Calculated properties

Task: estimate the rev-vdW-DF2 result for CH3CH2C(O)CCCHCHC adsorbed on Mo(321).
Answer: shortest C–Mo bond length between adsorbate and surface 2.08 Å, shortest O–Mo bond length between adsorbate and surface 2.10 Å, maximum C–C bond distance in the adsorbate 1.53 Å and internal C-O bond length of the adsorbate 1.38 Å